Within r2SCAN+rVV10, Ba$_{2}$As$_{2}$Te$_{5}$ (space group No. 4) is found to have a hole mass (at 3° from c) of 0.73 m_e, a hole mass (at 3° from the normal to the bc plane) of 0.93 m_e and a hole mass (along b) of 4.3 m_e.
Within r2SCAN, YScGa6 (space group P4/mmm) is found to have a colour CIELAB (L*) of 87, a colour CIELAB (a*) of -2, a colour CIELAB (b*) of 0.00 and a colour CIELAB (C*) of 2.
GeIrSe (space group No. 14) was studied in r2SCAN shifted to the HSE06 gap, where its refractive index at long wavelengths equals 3.85, its electronic permittivity equals 14.8, its refractive index at 589 nm equals 4.83, its birefringence at long wavelengths equals 0.324, its birefringence at 589 nm equals 0.717 and its onset of direct absorption at 1 per μm equals 1.66 eV.
Within HSE06, Cs$_{2}$Pr$_{2}$PaSe$_{6}$ (space group No. 12) (remark: 4f levels left out) is found to have a theoretical least direct gap of 2.01 eV.
Within r2SCAN, Y4Ni3Zn (space group Pmm2) is found to have an interband ε2 (0.5 eV) of 72, an interband ε2 (0.75 eV) of 52, an interband ε2 (1 eV) of 39, an interband ε2 (1.25 eV) of 30, an interband ε2 (1.5 eV) of 23 and an interband ε2 (2 eV) of 17.
Within r2SCAN, Cu$_{2}$Au$_{8}$Ge (space group No. 71) is found to have a states at the Fermi level of 0.32 per eV per atom.
Within r2SCAN, Fe (space group No. 166) is found to have a permittivity at 633 nm (ε1) of -3.7 and a permittivity at 633 nm (ε2) of 21.
Within r2SCAN, the hafnium silver nitride Hf2AgN (space group Cmcm, orthorhombic) is found to have a states at Fermi level with spin-orbit coupling of 0.30 per eV per atom.
Within r2SCAN, La$_{6}$FeIn$_{2}$ (space group No. 189) is found to have a mean Bader charge (La) of 0.87 e, a mean Bader charge (Fe) of -1.63 e and a mean Bader charge (In) of -1.80 e.
Within r2SCAN, PmGaTeO$_{6}$ (space group No. 163) is found to have a nearest neighbours (Te–O) of 1.93 Å, a nearest neighbours (Ga–O) of 1.98 Å and a nearest neighbours (Pm–O) of 2.39 Å.
Within r2SCAN, the 193Ir nuclear gamma resonance (NGR) spectrum of CoRh$_{5}$Ir$_{2}$ (space group No. 139) is found to have an isomer shift against Ir metal (Ir) of 0.58 mm/s.
Within r2SCAN, Ta$_{2}$NiSi (space group No. 38) is found to have a formation energy of -0.52 eV/atom.
Sr$_{2}$Pt$_{2}$GaSn$_{3}$ (space group No. 8) was studied in r2SCAN, where its mean Bader basin volume (Sr) equals 19.7 Å³, its mean Bader basin volume (Pt) equals 26.9 Å³, its mean Bader basin volume (Ga) equals 20.1 Å³ and its mean Bader basin volume (Sn) equals 27.0 Å³.
Within r2SCAN, La$_{2}$CoB$_{10}$ (space group No. 55) is found to have a quadrupole coupling size (Co) of 62.0 MHz and a highest NQR line (Co) of 13.2 MHz.
Rb$_{3}$Na$_{2}$RhF$_{9}$ (space group No. 164) was studied in r2SCAN, where its energy above hull equals 27 meV/atom, its cohesive energy equals 3.80 eV/atom and its density equals 3.95 g/cm³.
Sr$_{2}$IrPtIn$_{4}$ (space group No. 38) was studied in r2SCAN, where its width of hyperbolic range equals 0.00 eV and its mean interband ε2 from 800 to 2500 nm equals 29.
C14H19BO4 (space group P21) was studied in r2SCAN+rVV10, where its hole mass (along b) equals 19 m_e.
Within r2SCAN, BaMg$_{2}$PtIn (space group No. 107) is found to have an interband ε2 (0.5 eV) of 84, an interband ε2 (0.75 eV) of 50, an interband ε2 (1 eV) of 28, an interband ε2 (1.25 eV) of 21, an interband ε2 (1.5 eV) of 19 and an interband ε2 (2 eV) of 10.
Within r2SCAN, Y2MgCo2 (space group P4/mbm) is found to have a formation energy of -0.05 eV/atom.
TiGeSb (space group No. 129) was studied in r2SCAN, where its theoretical band gap with spin-orbit coupling equals 0.00 eV.
SrAg$_{3}$Al$_{2}$ (space group No. 63) was studied in r2SCAN, where its interband ε2 (3 eV) equals 10 and its interband ε2 (5 eV) equals 4.4.
Within r2SCAN + SOC, RbAlTi$_{2}$O$_{6}$ (space group No. 15) is found to have a valence spin splitting of 0.00 meV, a valence spin splitting coefficient α of 0.00 eV Å, a conduction spin splitting of 0.00 meV and a conduction spin splitting coefficient α of 0.00 eV Å.
TaCrSi$_{4}$ (space group No. 12) was studied in r2SCAN, where its electrons per atom (filled shells, Ta 5d) equals 4.5, its band centre from the Fermi level (filled shells, Ta 5d) equals -2.85 eV, its electrons per atom (filled shells, Cr 3d) equals 5.5, its band centre from the Fermi level (filled shells, Cr 3d) equals -2.03 eV, its electrons per atom (filled shells, Si 3p) equals 2.7 and its band centre from the Fermi level (filled shells, Si 3p) equals -4.54 eV.
Within r2SCAN+U+rVV10, C$_{6}$H$_{12}$MnO$_{14}$P$_{2}$ (space group No. 2) is found to have an elastic constant (C11) of 40.7 GPa, an elastic constant (C12) of 18.6 GPa, an elastic constant (C13) of 22.4 GPa, an elastic constant (C22) of 71.0 GPa, an elastic constant (C23) of 15.4 GPa and an elastic constant (C33) of 29.4 GPa.